Calculated properties

r²SCAN+rVV10 gives one Bi atom on a free-standing pristine ZrS2 monolayer with the octahedral 1T structure (remark: not checked against measurements; may not be converged) an out-of-plane migration barrier through the layer, starting at the deepest site of 3.62 eV.
r2SCAN gives C migration by the interstitial mechanism in Mo3Al (space group Pm-3n) (at the highest saddle for diffusion in three dimensions, C next to 3 Mo and 2 Al) a minimum C-Mo distance of 1.91 Å, a minimum C-Al distance of 2.15 Å, a distance from C to the nearest ideal Mo lattice site of 1.56 Å and a jump length λ of the carbon atom of 1.39 Å.
r2SCAN predicts that an O atom (bonded to 1 In and 2 Ga; 2.45 Å from the defect) at interstitial H (charge -1; as H on metal; nearest metals Ga at 1.6 Å, Ga at 2.0 Å, Ga at 2.9 Å, Ga at 3.0 Å and In at 3.1 Å) in amorphous In-Ga oxide (In:Ga = 1:2) (remark: such values missed their lab check; a learned potential made the glass; usually not the lowest form at this charge) has a ¹⁷O C_Q of 4.96 MHz and a η (EFG) of 0.17.
HSE06 gives the N_O–Ge_Zr complex in monoclinic zirconia (space group P21/c) (in its lowest form at each charge) (remark: its two charges lie on unlike sites or axes; a charge isn't stable at this strain; not checked against measurements) a (+3/+1) charge transition level above the VBM at +2% biaxial strain in the (001) plane of 2.291 eV.
optB88-vdW//rev-vdW-DF2 predicts that Al(CH3)Cp adsorbed on Al-terminated NiAl(100) (remark: the same calculation in rev-vdW-DF2 missed its lab check; an adsorbate's ring lies on the surface, and has nearly left its metal) has a formation energy referenced to solid Al and gas-phase CH4 and H2 of 4.05 eV.
r²SCAN+rVV10 gives the reaction I* + H* → HI(g) (recombinative desorption) at facing atoms of two dimer rows (Ge-I and Ge-H) on otherwise H-covered Ge(001)-2×1 (2.56 nm² cell) (remark: this method missed its lab check on barriers; no saddle was found) a ΔE‡ of 2.71 eV.
rev-vdW-DF2 predicts that HCO adsorbed on Mo(110) precovered with 2.7 N(CH3)2 per nm² (1.12 nm² cell) (remark: this method missed its lab check on clean surfaces) has a formation energy referenced to gas-phase CH4, H2O and H2 of 0.15 eV and a ΔE_ads relative to the clean surface (positive = weaker adsorption) of -0.04 eV.
r2SCAN gives an O atom (bonded to 1 In and 3 Zn; 3.28 Å from the defect) at an O vacancy holding one H (charge +1; as H on metal; the missing O was bonded to 1 In and 2 Zn; nearest metals Zn at 1.7 Å, Zn at 1.9 Å, In at 2.2 Å, Zn at 3.3 Å and Zn at 3.5 Å) in In-Zn-O in the amorphous phase (In:Zn at. ratio 1:1) (remark: not checked against measurements; a learned potential made the glass; without the cell's charged background, about 0.2 eV higher per unit of positive charge; with the core hole its sign may differ) an O 1s binding energy shift without final-state effects, relative to the O average in the defect-free film of 0.22 eV and an O 1s binding energy shift in the initial-state approximation, relative to the same atom without the defect of 0.12 eV.